Formula & Symmetry & System & Theory & Remark & Result \\
\hline
Ag1 O6 Ta1 W1 & Ima2 & - & G0W0 with spin-orbit coupling & - & theoretical electronic band gap 4.1 eV \\
Ge1 Ir1 Ti1 & Ima2 & - & PBEsol & - & theoretical density 11.67 g/cc; E$_{compound}$ − E$_{competing}$ phases -57 meV atom⁻¹; DOS(E$_F$) 0.75 per eV per atom \\
Cs1 O1 Tl1 & C2/m & gap: HSE06, wavelength: 589, thickness: 500 & r²SCAN with independent particles and HSE06's gap & - & polarization anisotropy of the absorption onset 0.34 eV; α(589 nm) 0.00 per μm; theoretical maximum solar cell efficiency for a film 500 nm thick 8.1 %; ε$_∞$ (IPA) 4.72 \\
CaBi2O5 & Pbca & - & r2SCAN & - & G-modulus 40 GPa; elastic modulus (E) 104 GPa \\
NdCu3Fe4O12 & Im-3 & - & r²SCAN+U (on a learned potential's structures, which DFT didn't relax again where its forces were small, with any size correction from that potential's own relaxations) & here with no correction for the supercell's size & E$_m$(V_O) along the lowest-barrier path 0.63 eV \\
Ga3 Mn5 & Cmmm & - & r2SCAN & - & elongation of the equilibrium morphology 1.05; flatness of the crystal's equilibrium form 1.02; surface energy weighted by Wulff facet area fractions 1.331 J/m2; E$_{form}$ (5 nm NP) -0.026 eV/atom; equilibrium morphology sphericity 0.92 \\
Al2 As1 Cu1 Se2 & I$\bar{4}$m2 & - & HSE06 & - & theoretical min. direct gap 1.83 eV; theoretical band gap including spin-orbit coupling 1.77 eV \\
Sc3Ni4Si4 & Immm & (121) surface & r2SCAN & on (121), S next to Sc, H to Ni and Sc & r2SCAN H$_2$S* dissociation barrier 0.12 eV; E$_{TS}$ for H$_2$S dissociation in r2SCAN -0.661 eV \\